Calculated properties

At the r2SCAN-D4//ωB97X-D3(BJ) level, the gas-phase reaction e + Mo(CO)2(NO) → NO⁺ + Mo(CO)2 + 2e (remark: not checked against measurements; a ground state's spin is unsure) shows a thermochemical threshold energy at 0 K of 12.76 eV.

According to LC-ωPBE-D3(BJ)/SMD//B3LYP-D4, aqueous Si-Si bond oxidation with H2O2 as the oxidant in the Si(SiH3)(SnH3)(OH)-SiH3 cluster used to model SiGeSn (3 extra explicit waters, c(etchant) = 1 mol/L, oxidation in one step) (remark: this method missed its lab check; a lower path may exist) has a Gibbs energy barrier at 25 °C (largest rise from the reactants or any minimum reached first) of 167.2 kJ/mol and a log10 of the Eyring rate per bond in s⁻¹ (25 °C, 1 mol/L of etchant) of -16.5.

At the r2SCAN-D4//ωB97X-D3(BJ) level, the gas-phase dissociative ionization e⁻ + HtBu-amd → tBu-amd⁺ (rearranged) + H + 2 e⁻ (parent molecule: N,N'-di-tert-butylacetamidine) shows a thermochemical threshold energy at 0 K of 9.24 eV.

According to rev-vdW-DF2, multilayer WSe2 (layers: 5, stacking: AbA BcB AbA BaB AbA) (atomic planes listed from the bottom, A/B/C for anions and a/b/c for cations) (remark: not checked against measurements) has a lattice constant (fixed at the lone layer's) of 3.299 Å, an interlayer binding energy (per interface) of 22.79 meV/Å², an electrostatic potential step (vacuum above minus below) of 0.0 mV and an out-of-plane 2D polarization (positive upward) of 0.000 pC/m.

At the CCSD(T)//ωB97X-D3(BJ) level, the gas-phase dissociation SiOCl → SiO + Cl (remark: not checked against measurements) shows a bond dissociation energy at 0 K of 1.76 eV.

According to DFT (r2SCAN), a Zn atom (neighbours O at 1.84, 1.86 and 1.87 Å; nearest metal Ga at 3.04 Å; 2.29 Å from the defect) at an O vacancy (charge +2; the missing O was bonded to 1 In and 3 Zn; nearest metals In at 2.2 Å, Zn at 2.3 Å, Zn at 2.4 Å, Zn at 2.5 Å and Ga at 3.6 Å) in underdense amorphous InGaZnO4 of density 5.24 g/cm³ (remark: such values missed their lab check; a learned potential made the glass; includes a lasting rearrangement of the glass) has a quadrupole coupling C_Q of ⁶⁷Zn of 57.5 MHz and a field-gradient asymmetry η of 0.11.

At the r2SCAN+rVV10 level, BCl3 adsorbed on the chlorine-terminated Si0.5Ge0.5(100) surface with a (2×1) dimer reconstruction and a single Cl on each dimer atom (adsorbed without dissociation, 0.82/nm²) (remark: one random arrangement of the alloy) shows a shortest nonbonded distance from adsorbate B to surface Cl of 3.29 Å and a largest change in B-Cl bond length on adsorption of 0.004 Å.

According to r2SCAN-D4//ωB97X-D3(BJ), the gas-phase dissociation BH2(NEt2) → BH2 + NEt2 (remark: not checked against measurements) has a bond dissociation energy at 0 K of 5.25 eV.